First-principles data

Crystal & Symmetry & Theory & Young's modulus in HSE06 [GPa] & Shear modulus in HSE06 [GPa] & Bulk modulus in HSE06 [GPa] & Young's modulus over density [GPa cm³/g] \\
\hline
Li3Mg(CO3)(PO4) & P-1 & HSE06 hybrid DFT & 101 & 39 & 75 & 39.9 \\